First-principles data

the trigonal Bi1 Ca1 Cl6 Na1 (2-1-12) surface [P312] (against: GaAs) was studied in r²SCAN+rVV10, where its ionization energy calculated with the slab's functional equals 7.50 eV and its electron affinity (EA) from the exchange-correlation functional used for the slab equals 3.33 eV. the rhombohedral Bi1 Cl6 Li2 Na1 (0001) surface [R-3] (against: GaAs) was studied in r²SCAN+rVV10, where its ionization energy calculated with the slab's functional equals 7.30 eV and its electron affinity (EA) from the exchange-correlation functional used for the slab equals 2.89 eV. Within r²SCAN+rVV10, the (001) surface of Na2RaSrAs2 [P4/nmm] is found to have an ionization energy calculated with the slab's functional of 1.77 eV and an electron affinity (EA) from the exchange-correlation functional used for the slab of 1.04 eV. The (11-20) surface of ZnGaON [P3m1] was studied in r²SCAN, where its ionization energy calculated with the slab's functional equals 6.11 eV and its electron affinity (EA) from the exchange-correlation functional used for the slab equals 4.40 eV. the calcite-type GaBO3 (10-14) surface [R-3c] (against: GaAs) was studied in r²SCAN+rVV10, where its ionization energy calculated with the slab's functional equals 8.51 eV and its electron affinity (EA) from the exchange-correlation functional used for the slab equals 3.41 eV. the tetragonal Al1 Te2 Tl1 (110) surface [I4/mcm] was studied in r²SCAN+rVV10, where its ionization energy calculated with the slab's functional equals 4.57 eV and its electron affinity (EA) from the exchange-correlation functional used for the slab equals 3.70 eV. the stannite Cu2ZnSiTe4 (001) surface [I-42m] (against: TiO2) was studied in r²SCAN+rVV10, where its ionization energy calculated with the slab's functional equals 4.46 eV and its electron affinity (EA) from the exchange-correlation functional used for the slab equals 3.96 eV. Within r²SCAN+rVV10, the rhombohedral Li4 Na1 Rb1 Sb2 (01-18) surface [R-3m] is found to have an ionization energy calculated with the slab's functional of 3.06 eV and an electron affinity (EA) from the exchange-correlation functional used for the slab of 2.01 eV. the rhombohedral Bi1 Cl6 Lu1 (10-11) surface [R-3] (against: GaAs) was studied in r²SCAN+rVV10, where its ionization energy calculated with the slab's functional equals 7.27 eV and its electron affinity (EA) from the exchange-correlation functional used for the slab equals 3.27 eV. the tetragonal CuI (001) surface was studied in r²SCAN+rVV10, where its ionization energy calculated with the slab's functional equals 4.80 eV and its electron affinity (EA) from the exchange-correlation functional used for the slab equals 2.79 eV. Measurements on CuI (F-43m) find an ionisation energy of 6 eV (photoemission threshold) and an electron affinity of 3 eV. Within r²SCAN+rVV10, the (0001) surface of ThZnPN [R-3m] is found to have an ionization energy calculated with the slab's functional of 4.96 eV and an electron affinity (EA) from the exchange-correlation functional used for the slab of 3.63 eV. Within r²SCAN+rVV10, the orthorhombic Hf1 O4 Sn1 (010) surface [Pmn2_1] is found to have an ionization energy calculated with the slab's functional of 8.44 eV and an electron affinity (EA) from the exchange-correlation functional used for the slab of 5.33 eV. the tetragonal As1 Mg1 Na1 (001) surface [P4/nmm] was studied in r²SCAN+rVV10, where its ionization energy calculated with the slab's functional equals 3.10 eV and its electron affinity (EA) from the exchange-correlation functional used for the slab equals 1.39 eV. Within r²SCAN+rVV10, the (110) surface of CdSiP2 [I-42d] is found to have an ionization energy calculated with the slab's functional of 5.58 eV and an electron affinity (EA) from the exchange-correlation functional used for the slab of 4.05 eV. the rhombohedral As2 Cu3 K3 (0001) surface [R-3m] was studied in r²SCAN+rVV10, where its ionization energy calculated with the slab's functional equals 2.24 eV and its electron affinity (EA) from the exchange-correlation functional used for the slab equals 0.89 eV. The (111) surface of LiBa2TcO6 [Fm-3m] (against: water) was studied in r²SCAN+rVV10, where its ionization energy calculated with the slab's functional equals 4.80 eV and its electron affinity (EA) from the exchange-correlation functional used for the slab equals 3.39 eV. The (01-12) surface of ScInF6 [R-3] (against: GaAs) was studied in r²SCAN+rVV10, where its ionization energy calculated with the slab's functional equals 11.11 eV and its electron affinity (EA) from the exchange-correlation functional used for the slab equals 4.28 eV. Within r²SCAN+rVV10, the trigonal F6 Li1 Na1 Ti1 (10-10) surface [P312] (against: InP) is found to have an ionization energy calculated with the slab's functional of 8.96 eV and an electron affinity (EA) from the exchange-correlation functional used for the slab of 3.38 eV. Within r²SCAN+rVV10, the tetragonal Al1 Cu1 Te2 (110) surface [I-42d] is found to have an ionization energy calculated with the slab's functional of 4.99 eV and an electron affinity (EA) from the exchange-correlation functional used for the slab of 3.29 eV. the tetragonal Ga3 P4 Sc1 (110) surface [I-42m] was studied in r²SCAN+rVV10, where its ionization energy calculated with the slab's functional equals 5.67 eV and its electron affinity (EA) from the exchange-correlation functional used for the slab equals 4.11 eV. the rhombohedral As2 Au3 K3 (0001) surface [R-3m] was studied in r²SCAN+rVV10, where its ionization energy calculated with the slab's functional equals 2.54 eV and its electron affinity (EA) from the exchange-correlation functional used for the slab equals 1.47 eV.